Computed values

| Compound | Space group | Functional | Heat of formation [eV/atom] |
|---|---|---|---|
| LuMg2 | P4/nmm | r²SCAN | 0.0 |
| barium tantalum oxynitride (BaTaO$_2$N) | P4/mmm | r²SCAN+rVV10 | -2.7 |